| Formula | Symmetry | Case | Functional | Remark | ²⁹Si isotropic hf coupling (A_xx + A_yy + A_zz)/3 [MHz] | Anisotropic HF interaction constant b for ²⁹Si (defined by A∥ = a + 2b) [MHz] |
|---|---|---|---|---|---|---|
| diamond cubic Si | Fd-3m | interstitial Nb, charge 0, spin 1/2, about C3v symmetry, nucleus: Si with 4 Si at 2.33 to 2.35 Å, 4.53 Å from the atom with the most spin, mean of 3 alike | hybrid DFT (HSE06) | sensitive to the k-mesh; the isotropic part lacks core polarization | -12.6 | -0.48 |